Simulation summary

| Crystal | Space group | Method | Remark | Heat of formation [eV atom⁻¹] |
|---|---|---|---|---|
| Co1 Ni1 Y2 | P4/mmm | RPA@PBEsol | doubtful: it includes the strain energy of another functional's geometry | -0.25 |
| Al1 Hf1 La1 O5 | C2/c | LAK | - | -3.63 |